Simulation summary

With HSE06, we obtain for K substituting for Sc in AlB2-type ScB2 (space group P6/mmm) (1 in 8) an energy of substitution of 7.64 eV.
Calculations on a P atom occupying a Se lattice site (site 2 of 2) in orthorhombic SeO2 (selenium dioxide) (space group #26) (site fraction 1/8) with r²SCAN+rVV10 (remark: doubtful: the cell isn't fully relaxed) yield an energy of substitution of -2.14 eV.